First-principles data

Formula & Symmetry & Case & Functional & Remark & γ_surf [J/m²] \\
\hline
AlNi2As(010) surface & No. 31 & 10.8 Å thick layer & GGA-PBE & - & 1.96 \\
Al4InP2As3(11-20) surface & No. 160 & 8.0 Å thick layer & PET-MAD-S 1.6 (machine-learned potential) & - & 0.77 \\
Co2Cu2Al & Imm2 & (110) surface, 6.2 Å film & GGA-PBEsol & - & 1.79 \\
NaBeAs & P63/mmc & (11-20) surface, 3.8 Å film & LAK & doubtful: it includes the strain energy of another functional's geometry & 0.78 \\
Hf4CN(010) surface & No. 65 & 15.2 Å thick layer & LDA & doubtful: it includes the strain energy of another functional's geometry & 2.60 \\
Si2CGe & Cm & (010) surface, 8.5 Å film & RPBE & doubtful: it includes the strain energy of another functional's geometry & 0.82 \\
Ge3C(11-20) surface & No. 156 & 3.6 Å thick layer & PET-MAD-S 1.6 (machine-learned potential) & - & 0.42 \\
CoFeCrSi(110) surface & No. 216 & 8.0 Å thick layer & PET-OMat-S (machine-learned potential) & - & 2.09 \\
Ta3Ge5Si & C2 & (001) surface, 13.5 Å film & PET-OMAD-S (machine-learned potential) & - & 1.68 \\
CrSi2 & P6422 & (0001) surface, 6.3 Å film & rSCAN & doubtful: it includes the strain energy of another functional's geometry & 1.96 \\
Ir2TaZrSi2(100) surface & No. 31 & 7.8 Å thick layer & r²SCAN & - & 2.79 \\
CuPt-ordered In0.5Ga0.5P(11-20) surface & No. 160 & 4.0 Å thick layer & r²SCAN & - & 0.59 \\